Calculated properties

trigonal IrTe2 by r²SCAN -> current spin polarisation (positive for majority spin) 0.00 %, minimum plasma frequency over all directions 4.02 eV, free-carrier plasma frequency along the direction where it is highest 5.47 eV, ρλ product 13.3 10⁻¹⁶ Ω m², ρ × λ (best axis) 11.3 10⁻¹⁶ Ω m², worst-axis ρλ product 20.3 10⁻¹⁶ Ω m²
SrTa2Nb2O6 (P4/mmm) by r²SCAN -> current spin polarisation (positive for majority spin) 0.00 %, minimum plasma frequency over all directions 3.06 eV, free-carrier plasma frequency along the direction where it is highest 3.42 eV, ρλ product 25.7 10⁻¹⁶ Ω m², ρ × λ (best axis) 25.4 10⁻¹⁶ Ω m², worst-axis ρλ product 26.3 10⁻¹⁶ Ω m²
CdIn3Sn2 (P4/mmm) by r²SCAN -> current spin polarisation (positive for majority spin) 0.00 %, minimum plasma frequency over all directions 7.52 eV, free-carrier plasma frequency along the direction where it is highest 8.64 eV, ρλ product 9.6 10⁻¹⁶ Ω m², ρ × λ (best axis) 8.9 10⁻¹⁶ Ω m², worst-axis ρλ product 11.6 10⁻¹⁶ Ω m²
Be2GaN (P63/mmc) by r²SCAN -> current spin polarisation (positive for majority spin) 0.00 %, minimum plasma frequency over all directions 3.30 eV, free-carrier plasma frequency along the direction where it is highest 7.39 eV, ρλ product 12.3 10⁻¹⁶ Ω m², ρ × λ (best axis) 9.8 10⁻¹⁶ Ω m², worst-axis ρλ product 25.3 10⁻¹⁶ Ω m²
BaNb3O6 (P-62m) by r²SCAN -> current spin polarisation (positive for majority spin) 0.00 %, minimum plasma frequency over all directions 0.09 eV, free-carrier plasma frequency along the direction where it is highest 2.37 eV, ρλ product 42.2 10⁻¹⁶ Ω m², ρ × λ (best axis) 28.2 10⁻¹⁶ Ω m², square root of the Fermi-surface average of v_F² 2.88 10⁵ m/s
GaAl4 (I4/m) by r²SCAN -> current spin polarisation (positive for majority spin) 0.00 %, minimum plasma frequency over all directions 11.41 eV, free-carrier plasma frequency along the direction where it is highest 11.51 eV, ρλ product 5.8 10⁻¹⁶ Ω m², ρ × λ (best axis) 5.8 10⁻¹⁶ Ω m², worst-axis ρλ product 5.9 10⁻¹⁶ Ω m²
NaBa3Hf2Nb2O12 (P-4m2) by r²SCAN -> current spin polarisation (positive for majority spin) 0.00 %, minimum plasma frequency over all directions 2.48 eV, free-carrier plasma frequency along the direction where it is highest 2.51 eV, ρλ product 32.3 10⁻¹⁶ Ω m², ρ × λ (best axis) 32.2 10⁻¹⁶ Ω m², worst-axis ρλ product 32.4 10⁻¹⁶ Ω m²
Cu5Zn4Al (R-3m) by r²SCAN -> current spin polarisation (positive for majority spin) 0.00 %, minimum plasma frequency over all directions 8.29 eV, free-carrier plasma frequency along the direction where it is highest 9.03 eV, ρλ product 8.6 10⁻¹⁶ Ω m², ρ × λ (best axis) 8.1 10⁻¹⁶ Ω m², worst-axis ρλ product 10.0 10⁻¹⁶ Ω m²
tetragonal TiIr by r²SCAN -> current spin polarisation (positive for majority spin) 0.00 %, minimum plasma frequency over all directions 5.61 eV, free-carrier plasma frequency along the direction where it is highest 7.22 eV, ρλ product 6.8 10⁻¹⁶ Ω m², ρ × λ (best axis) 5.3 10⁻¹⁶ Ω m², worst-axis ρλ product 8.0 10⁻¹⁶ Ω m²
CuGe2 (Fm-3m) by r²SCAN -> current spin polarisation (positive for majority spin) 0.00 %, minimum plasma frequency over all directions 9.19 eV, free-carrier plasma frequency along the direction where it is highest 9.19 eV, ρλ product 7.3 10⁻¹⁶ Ω m², ρ × λ (best axis) 7.3 10⁻¹⁶ Ω m², worst-axis ρλ product 7.3 10⁻¹⁶ Ω m²
YMgSeS (Cmcm) by r²SCAN -> current spin polarisation (positive for majority spin) 0.00 %, minimum plasma frequency over all directions 1.14 eV, free-carrier plasma frequency along the direction where it is highest 4.78 eV, ρλ product 26.5 10⁻¹⁶ Ω m², ρ × λ (best axis) 14.1 10⁻¹⁶ Ω m², worst-axis ρλ product 183.6 10⁻¹⁶ Ω m²
B1 PtC by r²SCAN -> current spin polarisation (positive for majority spin) 0.00 %, minimum plasma frequency over all directions 8.41 eV, free-carrier plasma frequency along the direction where it is highest 8.41 eV, ρλ product 6.0 10⁻¹⁶ Ω m², ρ × λ (best axis) 6.0 10⁻¹⁶ Ω m², worst-axis ρλ product 6.0 10⁻¹⁶ Ω m²
Sn5Bi6 (R-3m) by r²SCAN -> current spin polarisation (positive for majority spin) 0.00 %, minimum plasma frequency over all directions 6.50 eV, free-carrier plasma frequency along the direction where it is highest 7.25 eV, ρλ product 12.1 10⁻¹⁶ Ω m², ρ × λ (best axis) 11.5 10⁻¹⁶ Ω m², worst-axis ρλ product 13.5 10⁻¹⁶ Ω m²
Ca2TiNbO6 (R-3) by r2SCAN+rVV10 -> current spin polarisation (positive for majority spin) 0.00 %, square root of the Fermi-surface average of v_F² 4.43 10⁵ m/s, minimum plasma frequency over all directions 3.29 eV, ρλ product 19.5 10⁻¹⁶ Ω m², ρ × λ (best axis) 18.4 10⁻¹⁶ Ω m², worst-axis ρλ product 20.1 10⁻¹⁶ Ω m²
ReMnB2 (Amm2) by r²SCAN -> current spin polarisation (positive for majority spin) 0.00 %, minimum plasma frequency over all directions 3.80 eV, free-carrier plasma frequency along the direction where it is highest 4.01 eV, ρλ product 13.6 10⁻¹⁶ Ω m², ρ × λ (best axis) 13.4 10⁻¹⁶ Ω m², worst-axis ρλ product 13.8 10⁻¹⁶ Ω m²
BaRhGeH (P4/nmm) by r²SCAN -> current spin polarisation (positive for majority spin) 0.00 %, minimum plasma frequency over all directions 1.30 eV, free-carrier plasma frequency along the direction where it is highest 2.13 eV, ρλ product 54.4 10⁻¹⁶ Ω m², ρ × λ (best axis) 46.2 10⁻¹⁶ Ω m², worst-axis ρλ product 84.9 10⁻¹⁶ Ω m²